Simulation summary

According to ωB97M-V//ωB97X-D3(BJ), the gas-phase dissociative ionization e⁻ + HfCp(NMe2) → HfCp⁺ + NMe2 + 2 e⁻ (remark: not checked against measurements; spin-contaminated; a ground state's spin is unsure) has a thermochemical threshold at 0 K of 9.82 eV.

At the ωB97M-V//ωB97X-D3(BJ) level, the gas-phase DI channel e⁻ + IF5 → 2e⁻ + IF4⁺ + F (remark: not checked against measurements) shows a thermochemical threshold at 0 K of 13.44 eV.

According to ωB97M-V//ωB97X-D3(BJ), the gas-phase dissociative ionization e⁻ + TeMe(SH) → Te(SH)⁺ + CH3 + 2 e⁻ (remark: not checked against measurements; a ground state's spin is unsure) has a thermochemical threshold at 0 K of 10.72 eV.

At the r2SCAN-D4//ωB97X-D3(BJ) level, the gas-phase dissociative ionization e⁻ + MoBr2(CO) → MoBr2⁺ + CO + 2 e⁻ (remark: not checked against measurements) shows a thermochemical threshold at 0 K of 9.64 eV.

At the r2SCAN-D4//ωB97X-D3(BJ) level, the gas-phase ion-pair formation e⁻ + Hacac → CH3C(OH)CHCO⁺ + CH3⁻ + e⁻ (parent molecule: acetylacetone (enol)) (remark: not checked against measurements) shows a thermochemical threshold at 0 K of 9.98 eV.

According to ωB97M-V//ωB97X-D3(BJ), the gas-phase dissociative ionization e⁻ + SnH3Me → SnH3 + CH3⁺ + 2 e⁻ (remark: not checked against measurements) has a thermochemical threshold at 0 K of 12.66 eV.

According to ωB97M-V//ωB97X-D3(BJ), the gas-phase dissociative ionization e⁻ + Ir(thd) → Ir + thd⁺ (rearranged) + 2 e⁻ (thd: 2,2,6,6-tetramethyl-3,5-heptanedionato) (remark: not checked against measurements; includes a large, rough spin-orbit shift) has a thermochemical threshold at 0 K of 9.24 eV.

According to PBE0-D3(BJ)//ωB97X-D3(BJ), the reaction TiH4(g) + e⁻ → TiH3⁺(g, rearranged) + H⁻(g) + e⁻ (remark: not checked against measurements) has a thermochemical threshold at 0 K of 8.65 eV.

According to CCSD(T)//ωB97X-D3(BJ), dissociative electron capture by gaseous NiCl2(C2H4) to give NiCl(C2H4) + Cl⁻ (remark: not checked against measurements) has a thermochemical threshold at 0 K of -1.02 eV.

According to PBE0-D3(BJ)//ωB97X-D3(BJ), the gas-phase dissociative electron attachment e⁻ + In(MeCp) → In⁻ + MeCp (remark: not checked against measurements; an atom's spin-orbit lowering may be too small) has a thermochemical threshold at 0 K of 2.62 eV.

According to CCSD(T)//ωB97X-D3(BJ), the gas-phase dissociative ionization e⁻ + AlH(nPr) → AlH + nPr⁺ (rearranged) + 2 e⁻ (remark: not checked against measurements) has a thermochemical threshold at 0 K of 9.00 eV.

According to CCSD(T)//ωB97X-D3(BJ), the gas-phase ion-pair formation e⁻ + AlBr2 → AlBr⁺ + Br⁻ + e⁻ (remark: not checked against measurements) has a thermochemical threshold at 0 K of 8.10 eV.